Computed values

compound	symmetry	system	lab value	functional	remark	result
HfTi3N4	R-3m	neutral Hf vacancy, 32-atom cell	-	DFT (PBEsol)	doubtful: the average over energy may be far from the value at the Fermi level itself, and can even change the other way	density of states within about 0.4 eV of the Fermi level 0.351 states/eV per atom
LaSbTe (1 0 0)	No. 129	slab thickness = 6.5 Å	-	DFT (r2SCAN)	doubtful: it includes the strain energy of another functional's geometry	surface energy 0.9 J/m²
Al3AsSb2	P3m1	Te substituting for Sb (site 1 of 4), 1 in 12	-	DFT (r2SCAN)	-	lattice constant a 4.260 Å; lattice constant c 20.93 Å; mean distance from the doped site to its 4 nearest neighbours 2.737 Å; change in volume per atom 0.605 %
alpha-ZrSi	Pnma	(100) surface, 6.9 Å film	-	DFT-LDA	-	density of states within about 0.2 eV of the Fermi level 0.552 states/eV per atom
Ga2AlBi3 (1 0 0)	No. 119	slab thickness = 4.5 Å	-	DFT (PBE)	-	ionization energy 4.5 eV
ordered Sr0.5Ca0.5TiO3 (1 0 0)	No. 121	slab thickness = 5.4 Å	-	DFT (PBE)	-	electron affinity 2.1 eV
ordered Sc0.5In0.5N	No. 166	-	-	DFT (PBEsol)	-	lattice constant a 3.246 Å; lattice constant c 15.54 Å; density 6.597 g/cm³; mean distance to the nearest neighbour 2.260 Å; shortest distance between two atoms 2.241 Å
AuCuAl4 (1 1 0)	No. 67	slab thickness = 8.8 Å	-	DFT (r2SCAN)	doubtful	density of states at the Fermi level 0.274 states/eV per atom
alpha-TiNI	Pmmn	-	-	PBE+D3(BJ)	-	formation energy -1.3 eV per atom
In (0 0 1)	No. 139	slab thickness = 11.4 Å	-	PW91	doubtful	density of states within about 0.2 eV of the Fermi level 0.629 states/eV per atom
ordered Ta0.5Nb0.5P2	No. 8	neutral Ta on the Nb site, periodic cell with 36 atoms	-	DFT (PBEsol)	-	mean outward shift of the defect site's first shell of neighbours 0.000 Å; largest shift of a host atom 0.004 Å
ordered Mg0.5Zn0.5O	No. 38	with -0.5% equibiaxial strain applied parallel to (10-10)	-	DFT (PBEsol)	-	lattice constant a 4.260 Å; lattice constant b 3.458 Å; lattice constant c 6.056 Å
ordered Sn0.25Ge0.125Si0.625	No. 8	-	-	PW91	-	theoretical gap between filled and empty levels 0.077 eV
rock-salt BaTe	Fm-3m	Sb substituting for Te, 1 in 16	-	r2SCAN+D4	-	net spin moment of the cell 1 μB; largest spin moment on one atom 0.467 μB
InAlNSb (11-20)	No. 160	slab thickness = 7.9 Å	-	DFT (PBE)	-	electron affinity 4.5 eV
TiBrCl (1 0 0)	No. 129	slab thickness = 8.8 Å	-	DFT-LDA	-	surface energy 0.3 J/m²
Ag2CoSn	No. 216	-	-	PET-OMat-S (machine-learned potential)	-	volume 17 Å³ per atom
Hf2PtCu (1 1 0)	No. 123	slab thickness = 4.7 Å	-	RPBE	-	density of states within about 0.2 eV of the Fermi level 1.332 states/eV per atom
WSeTe	No. 186	two-dimensional (2D) nanosheet, 1 layer thick	-	PBE+D3(BJ)	doubtful	ionization energy 4.6 eV
chalcopyrite ZnGeP2	I-42d	(110) surface, 3.9 Å film	bulk ZnGeP2 (chalcopyrite, I-42d): smallest direct gap 2.34 eV (298 K, at Gamma)	hybrid DFT (HSE06)	-	theoretical smallest direct gap 2.074 eV
Ti3Nb3Al2C4	No. 156	-	-	MACE-MPA-0 (machine-learned potential)	-	shear modulus (Hill average) 117.4 GPa; Young's modulus (Hill average) 292.1 GPa; elastic constant C11 357.5 GPa; elastic constant C12 123.1 GPa; elastic constant C13 108.9 GPa; elastic constant C33 322.4 GPa
Ca3Hg2 (1 0 0)	No. 127	slab thickness = 4.2 Å	-	DFT (PBEsol)	-	density of states within about 0.2 eV of the Fermi level 0.850 states/eV per atom
ordered NiGaS2Br1.5Cl0.5	-	two-dimensional (2D) nanosheet	-	DFT-LDA	-	magnetic moment 0.0 μB per atom
BaCl2	No. 62	neutral Cl-site vacancy (3-fold site), 24-atom supercell, Cl-rich conditions	-	DFT (r2SCAN)	doubtful: it includes the strain energy of another functional's geometry	formation energy 4.8 eV
CdZn2Te3 (11-20)	No. 156	slab thickness = 4.3 Å	-	PBE0@PBE	-	ionization energy 6.2 eV
Li6Cl4IBr	No. 65	-	-	DFT-LDA	-	electron effective mass 0.41 electron masses
SnP (1 0 0)	No. 107	slab thickness = 5.7 Å	-	RPBE	-	surface energy 0.5 J/m²
PdNi5Al6 (0 0 1)	No. 12	slab thickness = 6.1 Å	-	DFT (PBEsol)	-	work function 4.8 eV
ordered CuAl0.5In0.5W2O8	No. 5	-	-	DFT (PBE)	-	hole mass (harmonic mean over directions) 2.943 m_e; energy of mixing from CuInW2O8 and CuAlW2O8 in the C2/c structure 14.30 meV/atom
VTaC2	No. 141	neutral Ta on the vanadium site, periodic cell with 32 atoms	-	DFT (PBEsol)	-	mean outward shift of the defect site's first shell of neighbours 0.038 Å; largest shift of a host atom 0.090 Å
ordered NbAs0.5P0.5 (0 1 0)	No. 44	slab thickness = 8.5 Å	-	RPBE	-	density of states within about 0.2 eV of the Fermi level 0.702 states/eV per atom
ordered Hf0.25Ti0.75Si	No. 6	substitutional W impurity at the Hf site, 1-in-4 replacement	-	optB88-vdW	-	density of states within about 0.4 eV of the Fermi level 0.423 states/eV per atom